| crystal | space group | method | remark | net magnetic moment μ [Bohr magnetons per atom] |
|---|---|---|---|---|
| Be2 C2 Ta1 | P-3m1 | r2SCAN meta-GGA | - | 0.00 |
| S1 Sb2 Th3 Zr2 | P4/mmm | r2SCAN meta-GGA | - | 0.00 |
| Ag2 Mg1 W1 | Pmma | r2SCAN meta-GGA | - | 0.00 |
| SrCoMnN2 | Cmcm | r2SCAN meta-GGA | - | 0.00 |
| Ag1 Fe2 Pd1 | R-3m | r2SCAN meta-GGA | the magnetic order is undecided | 1.53 |
| Y3MgSn2 | P21/m | r2SCAN meta-GGA | the magnetic order is undecided | 0.20 |
| Mg1 Sb2 Sn1 | Pna2_1 | r²SCAN+rVV10 | - | 0.00 |
| As5 Ru1 Si2 Sn1 | Pca2_1 | r²SCAN+rVV10 | - | 0.00 |
| ordered PdSe0.5S0.5 | Cccm | r²SCAN+rVV10 | - | 0.00 |
| ordered Rb0.5Li0.5NO3 | I-42d | r2SCAN meta-GGA | - | 0.00 |
| Cu4WO5 | I4 | r2SCAN meta-GGA | - | 0.00 |
| C1 F1 N2 Nd1 | P-6m2 | r²SCANh | 4f moments left out | 0.00 |
| As1 Cr1 S1 | Pmn2_1 | r2SCAN meta-GGA | - | 1.00 |
| Cu1 Ni4 O5 | C2/m | r²SCAN+U | - | 0.00 |
| CaMgRh2O5 | P2/m | r2SCAN meta-GGA | - | 0.00 |
| BeCN2 | Pc | r2SCAN meta-GGA | - | 0.00 |
| In1 Te2 | Cmce | r²SCAN+rVV10 | - | 0.00 |
| Co4 Ge1 Mn2 P1 | P4/mmm | r2SCAN meta-GGA | - | 1.38 |
| Cl1 O3 Te1 Y3 | P4/nmm | r²SCAN+rVV10 | - | 0.00 |
| NaBa3Co4N4 | Pma2 | r2SCAN meta-GGA | - | 0.00 |
| Fe2 Sc3 | P4_132 | r2SCAN meta-GGA | - | 0.49 |
| MgMoCo | P4mm | r2SCAN meta-GGA | the magnetic order is undecided | 0.47 |
| N1 Ru1 Sc1 | Amm2 | r2SCAN meta-GGA | - | 0.00 |
| Ni1 Te5 Ti2 | R-3m | r²SCAN+rVV10 | the magnetic order is undecided | 0.01 |
| Fe4C | P312 | r2SCAN meta-GGA | - | 1.97 |
| Bi2SnO4 | P4mm | r²SCAN+rVV10 | - | 0.00 |
| PbMnZrO5 | C2/m | r²SCAN+U+rVV10 | the magnetic order is undecided | 0.38 |
| Ac2 Mo1 O5 | Pnma | r2SCAN meta-GGA | - | 0.00 |
| Co1 Mo1 S6 Ti1 | R3m | r²SCAN+rVV10 | - | 0.00 |
| Hf4 Li8 Mn3 O15 | Cm | r²SCAN+U | - | 0.00 |
| Ba1 Ge1 O6 S1 | P2_1 | r²SCAN+rVV10 | - | 0.00 |
| H2 Li2 Pd1 | I4/mmm | r2SCAN meta-GGA | - | 0.00 |